DFT results

Q: What does HSE06 with spin-orbit coupling where it matters, at 300 K give for Al3AsS3 (Pmm2, orthorhombic)?
A: The density-of-states mass of the holes in HSE06 is 1.74 mₑ.

Task: estimate the HSE06 with spin-orbit coupling where it matters, at 300 K result for Al2Te3 (Cmc2_1, orthorhombic) (carriers: holes).
Answer: density-of-states mass of the holes in HSE06 0.78 mₑ

Task: estimate the HSE06 with spin-orbit coupling where it matters, at 300 K result for NH4TlGe2Cl6 (Pc, monoclinic) (carriers: holes).
Answer: density-of-states mass of the holes in HSE06 0.60 mₑ

Task: estimate the HSE06 with spin-orbit coupling where it matters, at 300 K result for ZnInAl4As5Te (Pc, monoclinic).
Answer: density-of-states mass of the holes in HSE06 0.69 mₑ

Q: What does HSE06 with spin-orbit coupling where it matters, at 300 K give for Ca3Pb4Se7 (R3) (carriers: holes)?
A: The density-of-states mass of the holes in HSE06 is 0.92 mₑ.

Q: What does HSE06 with spin-orbit coupling where it matters, at 300 K give for MgBe3TeSe3 (Pmn2_1, orthorhombic) (carriers: holes)?
A: The density-of-states mass of the holes in HSE06 is 0.58 mₑ.

Q: What does HSE06 with spin-orbit coupling where it matters, at 300 K give for Pb3WN4 (I-43m, cubic)?
A: The density-of-states mass of the holes in HSE06 is 3.11 mₑ.

Q: What does HSE06 with spin-orbit coupling where it matters, at 300 K give for 3C-SiC (F-43m, cubic)?
A: The density-of-states mass of the holes in HSE06 is 2.83 mₑ.

Q: What does HSE06 with spin-orbit coupling where it matters, at 300 K give for CdZn4Te5 (P3m1)?
A: The density-of-states mass of the holes in HSE06 is 0.44 mₑ.

Task: estimate the HSE06 with spin-orbit coupling where it matters, at 300 K result for ternary skutterudite Ge3Ir2S3 (R-3, rhombohedral) (carriers: holes).
Answer: density-of-states mass of the holes in HSE06 0.23 mₑ

Task: estimate the HSE06 with spin-orbit coupling where it matters, at 300 K result for MgBe4Se2S3 (Imm2, orthorhombic).
Answer: density-of-states mass of the holes in HSE06 1.16 mₑ

Q: What does HSE06 with spin-orbit coupling where it matters, at 300 K give for AgMg2AlTe4 (I-42m, tetragonal)?
A: The density-of-states mass of the holes in HSE06 is 0.74 mₑ.

Q: What does HSE06 with spin-orbit coupling where it matters, at 300 K give for AgCuMgSiTe3Se (Pc, monoclinic)?
A: The density-of-states mass of the holes in HSE06 is 0.50 mₑ.

Task: estimate the HSE06 with spin-orbit coupling where it matters, at 300 K result for ordered BeSe0.5S0.5 (P6_3mc, hexagonal).
Answer: density-of-states mass of the holes in HSE06 0.55 mₑ

Q: What does HSE06 with spin-orbit coupling where it matters, at 300 K give for ZnInGaP4H4 (P-421m)?
A: The density-of-states mass of the holes in HSE06 is 2.26 mₑ.

Q: What does HSE06 with spin-orbit coupling where it matters, at 300 K give for AgAl2AsS2 (Cmc21)?
A: The density-of-states mass of the holes in HSE06 is 0.93 mₑ.